First-principles data

At the r2SCAN meta-GGA level, interstitial N at the Σ3 (111)[1-10] symmetric tilt grain boundary in CsCl-type IrAl (one solute atom per 0.62 nm²) (remark: not checked against measurements) shows an E_seg,min (bulk interstitial reference in IrAl, negative = bound) of -2.52 eV.